crystal, case, functional, remark, "ICOHP_avg,before of retained In–P back bonds for surface In that ends up bonded to 2 added F [eV]", "avg. ICOHP (In–P back bonds, intact), after modification, surface In bound to 2 added F [eV]"
clean InP(110) surface after uptake of 5.4 F atoms/nm², cell area 1.47 nm², r2SCAN+rVV10, "a rebuilt layer, which a real surface needn't reach; from a provisional projection", -4.53, -4.79